DFT results

crystal & symmetry & case & method & result \\
\hline
LaYAu$_{2}$Bi$_{4}$ & P4mm & +2% uniaxial strain along [100] & PET-OMat-S (machine-learned potential) & total energy per atom referenced to zero strain 1.723 meV per atom; uniaxial normal stress (compression negative) 0.982 GPa \\
ordered Sn$_{0.5}$Ge$_{0.5}$ & Pmna & +1% biaxial strain in the (001) plane & WC & average DOS within approximately ±0.2 eV of the Fermi level 0.112 states/eV per atom; total energy per atom referenced to zero strain 1.516 meV per atom; average in-plane normal stress (+ tensile, − compressive) 0.780 GPa \\